DFT results

crystal & space group & case & measured & theory & remark & calculated smallest direct gap [eV] \\
\hline
C2BiO3 & C2/m & -1.6% biaxial strain in the (100) plane & - & TPSSh & - & 3.439 \\
α-MgH2 & - & at 1.5 GPa & - & PBEsol & - & 4.483 \\
In5AlP6 & P-4m2 & - & - & LDA & - & 0.845 \\
F & Fmmm & at 3 GPa & - & HSE06+D3 & doubtful: two programs disagree under rVV10 & 5.519 \\
Cd2Zn2SSe3 & R3m & - & - & evGW0@r2SCAN & - & 1.774 \\
ZrSiO4 & I-4m2 & - & - & r2SCAN & - & 3.825 \\
Sc2O2S & P-3m1 & - & - & PBEsol & - & 2.831 \\
InGa2AlSb2As2 & Cm & - & - & PBEsol & doubtful: the gap is so narrow that the bands may be crossed or inverted & 0.127 \\
K2PdClBr3 & Amm2 & - & - & GW (G₀W₀@r2SCAN) & - & 3.690 \\
CsH2N & Cm & +2% biaxial strain in the (100) plane, other dimensions held & - & DD-PBE0 & - & 4.911 \\
Li5VO5 & C2/m & on the lattice of Li5NbO5 & - & r2SCAN+D3(BJ)-ATM & - & 1.919 \\
In2O3 & Pbcn & - & In2O3 (bixbyite, Ia-3): band gap 2.9 eV & GW (G₀W₀@PBE) & - & 1.873 \\